Simulation summary

r2SCAN+D3(BJ) predicts that a freestanding sheet of In₃Ga₅Se₄S₄ in Pm (2 layers) has a CBM effective mass of 0.23 m_0.